First-principles data

HSE06 gives LiAg(SO₄)₂ (#14) a calculated least direct gap of 2.11 eV.
HSE06 predicts that titanite-type CaAlTaO₅ has a calculated least direct gap of 5.65 eV and a calculated band gap with spin-orbit coupling of 5.54 eV.
HSE06 predicts that NiP₈ (#12) has a calculated least direct gap of 1.54 eV.
HSE06 gives K₂YScO₄ (#10) a calculated least direct gap of 5.37 eV.
HSE06 gives SrAcO₂I (#63) a calculated least direct gap of 4.36 eV, a density of 6.04 g/cm³ and an energy above competing phases of -20 meV/atom.
PBEsol predicts that BaGaO(BO3) (P3) has a calculated least direct gap of 3.92 eV.
r2SCAN+rVV10 predicts that NaBF4 (I-4) has a calculated least direct gap of 9.19 eV.
r2SCAN predicts that ordered Ba₀.₇₅Sr₀.₂₅O (#194) has a calculated least direct gap of 2.47 eV.
HSE06 gives Ba₃TiO₅ (#38) a calculated least direct gap of 3.54 eV.
HSE06+D3 gives MgGeTe2 (R-3m) a calculated least direct gap of 1.74 eV, a density of 5.82 g/cm³ and an energy above competing phases of 54 meV/atom.
HSE06 gives Rb₄O(CN₂) (#12) a calculated least direct gap of 3.24 eV.
HSE06 predicts that K₃Ba₃AsP₂ (#63) has a calculated least direct gap of 1.21 eV.
HSE06 gives K₂Se₃ (dipotassium triselenide) (#71) a calculated least direct gap of 1.43 eV.
HSE06 predicts that Rb₃Na₅Ti₄O₁₂ (#8) has a calculated least direct gap of 5.38 eV.
HSE06 predicts that pyrochlore holmium digermanate (remark: 4f levels left out) has a calculated least direct gap of 5.39 eV.
r2SCAN gives titanite-type CaTiGeO₅ (#14) (nonmagnetic calculation) a calculated least direct gap of 3.48 eV.
HSE06 gives KSe (P-62m) a calculated least direct gap of 2.22 eV.
HSE06 predicts that BaCuScTe₃ (#63) has a calculated least direct gap of 1.26 eV.
HSE06 predicts that RbTlSe (#129) has a calculated least direct gap of 1.56 eV.
HSE06 predicts that TiSnO₄ (#7) has a calculated least direct gap of 3.74 eV.
HSE06 gives CaCd(SeCN)₄ (#2) a calculated least direct gap of 3.97 eV.
HSE06 predicts that Li₃B₅O₉ (#4) has a calculated least direct gap of 10.17 eV.
HSE06 gives MgIn₂SnP₄ (#82) a calculated least direct gap of 1.62 eV.
HSE06 gives Ca3Bi2Ti3O12 (Ia-3d) a calculated least direct gap of 3.91 eV.
HSE06 predicts that Y₂ZnSe₄ (#227) has a calculated least direct gap of 1.06 eV.
HSE06 gives Ag₂SrSnSe₄ (#23) a calculated least direct gap of 1.02 eV.
HSE06 predicts that RbBiSbF₇ (#31) has a calculated least direct gap of 5.45 eV and a calculated band gap with spin-orbit coupling of 4.73 eV.
r2SCAN+D4 gives ZnN₄H₈Cl₂ (#12) a calculated least direct gap of 5.49 eV.
HSE06 predicts that CsGeBrCl2 (Pna21) has a calculated least direct gap of 4.05 eV.
HSE06 gives LuWSe₂Br₃ (#143) a calculated least direct gap of 1.87 eV.
PBEsol gives CoAsO₄ (#109) a calculated least direct gap of 0.15 eV.
HSE06 gives Li₄Mn₂CuAs₃ (#194) a calculated least direct gap of 1.49 eV.